{"formula": "Y2Pt2Sn", "sg": "P4/mbm", "xc": "PBEsol", "density of states within about 0.2 eV of the Fermi level [states/eV per atom]": 0.498, "shear modulus (Hill average) [GPa]": 42.09, "Young's modulus (Hill average) [GPa]": 112.3, "elastic constant C11 [GPa]": 157.7, "elastic constant C12 [GPa]": 90.45, "elastic constant C13 [GPa]": 93.16}
{"formula": "RuI3", "sg": "P-31m", "case": "sheet, 2 layers", "xc": "r2SCAN+D3(BJ)", "density of states within about 0.2 eV of the Fermi level [states/eV per atom]": 0.737, "spin polarisation near the Fermi level [%]": -85.77, "largest spin moment on one atom [μB]": 0.661}
{"formula": "VMoN₂", "sg": "P6̄m2", "case": "(112̄0) facet, 5.6 Å thin film", "xc": "EV93", "density of states within about 0.2 eV of the Fermi level [states/eV per atom]": 0.719}
{"formula": "Ru3CuAl2", "sg": "P-3m1", "case": "(10-10) surface, 14.5 Å film", "xc": "BEEF-vdW", "density of states within about 0.2 eV of the Fermi level [states/eV per atom]": 0.901}
{"formula": "MnPt2Al", "sg": "P4/mmm", "case": "(110) surface, 16.1 Å film", "xc": "r2SCAN", "remark": "not the ground state", "density of states within about 0.2 eV of the Fermi level [states/eV per atom]": 0.322, "spin polarisation near the Fermi level [%]": -7.30, "largest spin moment on one atom [μB]": 4.488}
{"formula": "BaLaAl₂Ge₂", "sg": "P3̄m1", "case": "(112̄0) facet, 6.4 Å thin film", "xc": "r2SCAN+SOC", "density of states within about 0.2 eV of the Fermi level [states/eV per atom]": 0.572}
{"formula": "HfNb₂Sn", "sg": "P2₁/m", "xc": "HSE06", "density of states within about 0.2 eV of the Fermi level [states/eV per atom]": 0.613}
{"formula": "Hf3ZrC2Sn2", "sg": "P3m1", "case": "(11-20) surface, 8.3 Å film", "xc": "r2SCAN", "density of states within about 0.2 eV of the Fermi level [states/eV per atom]": 0.478}